* antiperovskite Ca₃PbO in Pm3̄m, No. 221: DFT (PBE) (remark: doubtful) shear modulus (VRH average) 42.05 GPa, Hill-averaged Young's modulus 99.22 GPa, stiffness matrix element C11 96.23 GPa, stiffness matrix element C12 29.32 GPa, stiffness matrix element C44 49.00 GPa, Poisson's ratio from the Hill-averaged bulk and shear moduli 0.180
* tetragonal NbSiAs in P4/nmm, No. 129: DFT (PBEsol) near-Fermi-level density of states (DOS, window half-width ≈ 0.4 eV) 0.235 states/eV per atom
* InGa5P3SbAs2 in Pm: PBE+SOC directionally averaged hole effective mass (harmonic mean) 0.112 m_e
* tetragonal LaBiAl₂O₆ in I4̄2m, No. 121, (100) face, 10.7 Å thick layer: DFT-LDA electron affinity (EA) 4.07 eV
* chalcopyrite CuAlSe2 in I-42d, Cl substituting for Se, 1 in 16: MACE-MPA-0 (machine-learned potential) substitutional energy 0.44 eV
* monoclinic W₃MoS₄Te₄ in Pm, No. 6, P-for-S substitution (PS) (site 2 of 4), site fraction 1/8: r2SCAN+D3(BJ) substitutional energy 1.27 eV
* cubic iron diselenide in Pa3̄, No. 205, (001) face, 8.6 Å thick layer: DFT (PBE) (remark: doubtful: it includes the strain energy of another functional's geometry) surface formation energy 1.06 J m-2
* cubic Ag₃Zn in Pm3̄m, No. 221, (111) face, 6.9 Å thick layer: DFT (PBE) surface formation energy 0.95 J m-2
* half-Heusler YNiBi, neutral B in an interstitial position (Bᵢ), supercell size: 24 atoms: DFT (PBEsol) (remark: doubtful) cell spin magnetic moment 0.407 μB, largest local magnetic moment (spin contribution) 0.080 μB
* Sn2GeSi in R3m, (11-20) surface, 6.4 Å film, hydrogen-capped: optB86b-vdW electron affinity (EA) 3.60 eV
* hexagonal TaMoS₄ in P6̄m2, No. 187, As-for-S substitution (AsS) (next to 3 Ta), site fraction 1/16: DFT-LDA (remark: doubtful: it includes the strain energy of another functional's geometry) substitutional energy 2.40 eV
* orthorhombic dicobalt carbide in Pnnm, No. 58: DFT (PBEsol) near-Fermi-level density of states (DOS, window half-width ≈ 0.2 eV) 0.937 states/eV per atom
* Mg10CdPb in P-62m, (10-10) surface, 4.8 Å film: DFT (PBEsol) surface formation energy 0.80 J m-2
* monoclinic CrMoO₆ in Pm, No. 6: PBE+U (remark: doubtful) conduction-band effective mass 3.45 m_e
* Al5PAs3Sb in Cm, (010) surface, 4.1 Å film: DFT (r2SCAN) surface formation energy 0.65 J m-2
* δ-AuSn in P63/mmc: DFT-LDA near-Fermi-level density of states (DOS, window half-width ≈ 0.2 eV) 0.314 states/eV per atom, average v_F 11.46 10⁵ m/s